PW6B95-D3(BJ)//ωB97X-D3(BJ) run on intermediate species in the vapor-phase ligand exchange of Zr(CH3)2Cl2 with Al(CH3)3 producing Zr(CH3)3Cl and Al(CH3)2Cl, singlet, with both the old and the new bonds (remark: not checked against measurements) finished: enthalpy at 298 K relative to the separated reactants = -63.0 kJ/mol
r2SCAN-D4//ωB97X-D3(BJ) run on product complex of the gas-phase ligand exchange Pt(MeCp)(CH3)3 + SiCl4 → Pt(MeCp)(CH3)2Cl + SiCl3CH3, singlet (remark: not checked against measurements) finished: enthalpy at 298 K relative to the separated reactants = -29.0 kJ/mol
PW6B95-D3(BJ)//ωB97X-D3(BJ) run on intermediate of the gas-phase ligand exchange Ru(Me-amd)2(CO)2 + BCl3 → Ru(Me-amd)Cl(CO)2 + BCl2N(C(CH3)(NCH3))(CH3), singlet, with both the old and the new bonds; Me-amd: N,N'-dimethylacetamidinate (remark: not checked against measurements) finished: enthalpy at 298 K relative to the separated reactants = -124.6 kJ/mol
r2SCAN-D4//ωB97X-D3(BJ) run on intermediate of the gas-phase ligand exchange Hf(N(CH3)2)4 + Al(CH3)2Cl → Hf(N(CH3)2)3Cl + Al(N(CH3)2)(CH3)2, singlet, with both the old and the new bonds (remark: not checked against measurements) finished: enthalpy at 298 K relative to the separated reactants = -163.7 kJ/mol
PBE0-D3(BJ)//ωB97X-D3(BJ) run on reactant complex of the gas-phase ligand exchange Al(CH3CH(CH3)O)(CH3)2 + SiCl(CH3)3 → Al(CH3CH(CH3)O)(CH3)Cl + Si(CH3)4, singlet (remark: not checked against measurements) finished: enthalpy at 298 K relative to the separated reactants = -39.3 kJ/mol
PBE0-D3(BJ)//ωB97X-D3(BJ) run on the product complex of the gas-phase ligand exchange Nb((CH3)3CN)(N(CH3)2)3 + AlH(CH3)2 → NbH((CH3)3CN)(N(CH3)2)2 + Al(N(CH3)2)(CH3)2, singlet (remark: not checked against measurements) finished: enthalpy at 298 K relative to the separated reactants = -184.5 kJ/mol
r2SCAN-D4//ωB97X-D3(BJ) run on product complex of the gas-phase ligand exchange Hf(N(CH3)2)4 + SiH2Cl2 → Hf(N(CH3)2)3Cl + SiH2ClN(CH3)2, singlet (remark: not checked against measurements) finished: enthalpy at 298 K relative to the separated reactants = -131.7 kJ/mol
ωB97M-V//ωB97X-D3(BJ) run on reactant complex of the gas-phase abstraction Rh(MeCp)(chd) + F → Rh(cyclo[C(CH2)CHCHCHCH])(chd) + HF, doublet; chd: 1,3-cyclohexadiene (remark: not checked against measurements) finished: enthalpy at 298 K relative to the separated reactants = -205.2 kJ/mol
ωB97M-V//ωB97X-D3(BJ) run on reactant complex of the gas-phase ligand exchange NbH3Cp2 + Zn(C2H5)2 → NbH2(C2H5)Cp2 + ZnH(C2H5), singlet (remark: not checked against measurements) finished: enthalpy at 298 K relative to the separated reactants = -45.1 kJ/mol
r2SCAN-D4//ωB97X-D3(BJ) run on intermediate in the gas-phase protonolysis reaction RhF6 + CH3SH → Rh(CH3S)F5 + HF, quartet, whose only reacting bonds are the old Rh-F and the new H-F (remark: not checked against measurements) finished: enthalpy at 298 K relative to the separated reactants = -129.9 kJ/mol
PBE0-D3(BJ)//ωB97X-D3(BJ) run on the product complex of the gas-phase abstraction Al(CH3CH(CH3)O)(CH3)2 + NH2 → Al(CH3CH(CH3)O)(CH2)(CH3) + NH3, doublet (remark: not checked against measurements) finished: enthalpy at 298 K relative to the separated reactants = -130.5 kJ/mol
r2SCAN-D4//ωB97X-D3(BJ) run on the reactant complex of the gas-phase protolysis GaF3 + HN(CH3)2 → Ga(N(CH3)2)F2 + HF, singlet (remark: not checked against measurements) finished: enthalpy at 298 K relative to the separated reactants = -184.1 kJ/mol
PBE0-D3(BJ)//ωB97X-D3(BJ) run on exit-channel complex of the gas-phase Pt(CH2CHCH2)2 + GeH4 → PtH(CH2CHCH2) + GeH3CH2CHCH2 ligand exchange, singlet (remark: not checked against measurements) finished: enthalpy at 298 K relative to the separated reactants = -42.5 kJ/mol
PBE0-D3(BJ)//ωB97X-D3(BJ) run on product complex (PC) for WCl4F + HF → WCl3F2 + HCl (protolysis, gas phase), doublet (remark: not checked against measurements; strong spin-orbit coupling is left out) finished: enthalpy at 298 K relative to the separated reactants = -43.8 kJ/mol
ωB97M-V//ωB97X-D3(BJ) (ωB97X-V for some structures) run on exit-channel complex of the gas-phase WH(O)Cl3 + AlH3 → WH2(O)Cl2 + AlH2Cl ligand exchange, singlet (remark: not checked against measurements) finished: enthalpy at 298 K relative to the separated reactants = -182.7 kJ/mol
PBE0-D3(BJ)//ωB97X-D3(BJ) run on intermediate species in the vapor-phase ligand exchange of Ti(CH3)2Cl2 with Al(CH3)3 producing Ti(CH3)3Cl and Al(CH3)2Cl, singlet, with both the old and the new bonds (remark: not checked against measurements) finished: enthalpy at 298 K relative to the separated reactants = -33.7 kJ/mol